crystal, symmetry, system, measured, theory, remark, result
CdMnS₂, C2/m, (001)-plane biaxial strain: +1%, -, LDA, -, largest local magnetic moment (spin contribution) 4.554 μB
monoclinic Sr₂ZnWO₆, -, -, -, HSE06@PBE, "doubtful: the step to a band edge, which was taken from another method's bands, may not hold here", computed band gap 4.98 eV
HgBe₇Te₈, Pm, -, -, SevenNet-0 (machine-learned potential), without LO-TO splitting, highest optical phonon frequency at Γ 463 cm⁻¹
CoNiAl₂, P4/mmm, -, -, PBE, -, cell volume per atom 11.9 Å3/atom
TiO₂-II, -, -1% [001] uniaxial strain, -, LDA, -, E_strained − E_unstrained 0.918 meV atom⁻¹; longitudinal stress in uniaxial tension (+) or compression (−) -2.695 GPa
V2TaMoP4, P-6m2, -, -, MACE-MPA-0 (machine-learned potential), -, E_form -0.78 eV atom⁻¹
LiAlO₂, R3m, at p = 4.5 GPa, "LiAlO2 (γ, P41212) at ambient pressure: density 2.55 g/cm³", PBE, -, length of lattice vector a 2.814 Å; lattice parameter c 15.31 Å; crystal density 3.127 g/cc; mean NN distance 1.874 Å; average nearest-neighbor distance at the 4-coordinate Li site 1.980 Å
Nb₂O₅, I4/mmm, -, Nb2O5 (amorphous): band gap 3.4 eV, LDA, -, computed band gap 0.96 eV
MnSnNAs, P3m1, on the lattice of MnSnNSb, -, RPBE, -, density of states within about 0.2 eV of the Fermi energy 0.331 states/eV per atom; mean Fermi velocity ⟨v_F⟩ 3.184 10⁵ m/s; spin polarisation of the electronic states near the Fermi level 13.70 %; largest local magnetic moment (spin contribution) 3.126 μB
Ba₂HfNbO₆, P4/mmm, at p = 8 GPa, -, PET-OMAD-S (machine-learned potential), -, cell volume per atom 13.4 Å3/atom
Hf₃S₃Te₂Se, P31m, -1% [112̄0] uniaxial strain, -, PBE+D3(BJ), -, cell volume per atom 24.4 Å3/atom
MnPdOSe, Pm, on the lattice of CrPdOSe, -, LDA, -, net magnetic moment μ 0.00 Bohr magnetons per atom
In₄SiGe₃O₁₄, R3̄m, -3% [11̄00] uniaxial strain, -, r²SCAN, -, computed band gap 1.84 eV
wurtzite BP, P63mc, -, "BP (F-43m): refractive index 3.3 (at 496 nm, 298 K, Brewster angle); BP (zincblende, F-43m): electronic permittivity 8.6", PBE, -, min. optical phonon freq. at Γ (imag. as negative) 215.6 cm⁻¹; mean high-frequency relative permittivity 9.098; isotropically averaged refractive index n(λ → ∞) 3.016; linear birefringence (e-ray index minus o-ray index) 0.086
L12 AuCu₃, -, +3% [001] uniaxial strain, -, PBEsol, -, density of states within about 0.2 eV of the Fermi energy 0.296 states/eV per atom; mean Fermi velocity ⟨v_F⟩ 8.272 10⁵ m/s; E_strained − E_unstrained 2.838 meV atom⁻¹; longitudinal stress in uniaxial tension (+) or compression (−) 3.143 GPa
InGaPSb, R3m, -, -, r²SCAN, -, E_form -0.31 eV atom⁻¹